Simulation summary

## an O vacancy near the interface of amorphous SiO2 on monolayer MoS2, 3.5 Å into the amorphous SiO2 from interface 2, at a site bonded to 2 Si
HISS results
remark: one site in one model; includes a wider rearrangement of the stack; not converged with the cell's size; the same calculation in HSE06 missed its lab check
ε(+2/0) − E_VBM (monolayer MoS₂): 0.39 eV